DFT results

| crystal | space group | theory | net magnetic moment μ [μ_B/atom] |
|---|---|---|---|
| GeLa2NiO6 | R-3, no. 148 | r2SCAN+U | 0.0 |